Simulation summary

O4RhTa in Cmmm, No. 65
functional: HSE06
remark: doubtful
calculated energy gap: 1.29 eV

La2Co2AlSi in P4mm
functional: PET-OMat-S (machine-learned potential)
lowest ω_opt(Γ) (< 0 if imaginary): 85.45 cm^-1

BaSr2BPO3 in P63mc
functional: PBEsol+D3(BJ)
calculated energy gap: 2.14 eV

Mg2O5Zn3 in I-4m2, No. 119, ε_biax = -3% in the (001) plane
functional: PBEsol
remark: without LO-TO splitting
highest phonon wavenumber at q = 0 (without LO–TO splitting): 644 cm^-1

AuTa2Zr2 in I4/mmm, No. 139
functional: PBEsol
C33: 169.2 GPa
C44: 67.26 GPa
ħω_p (directional average): 4.400 eV
Drude plasma frequency for light polarized in the basal plane: 4.693 eV
Drude plasma energy ħω_p along the c axis: 3.744 eV
mean ρ_0 × λ over crystal directions: 10.39 10⁻¹⁶ Ω m²

L21 AlTiZr2
functional: PBEsol
electronic density of states near the Fermi level (within about 0.2 eV): 1.275 states/eV per atom
average Fermi velocity: 2.161 10⁵ m/s
electron spin polarization in an energy window around E_F: 16.93 %
largest on-site spin moment: 1.027 μ_B

Rh3Sb in Pm-3m, No. 221, ε_biax = -1.2% in the (001) plane
functional: HISS
lowest ω_opt(Γ) (< 0 if imaginary): 129.7 cm^-1

CdCoOS in P4/nmm, No. 129
functional: HSE06
calculated energy gap: 0.00 eV